r2SCAN+rVV10 predicts that FeC6N2H6S2Cl2 in C2/c has a total magnetic moment per atom of 0.00 Bohr magnetons per atom. r2SCAN gives α-anhydrous beryllium sulfate(100) surface a surface energy σ of 0.56 J m⁻².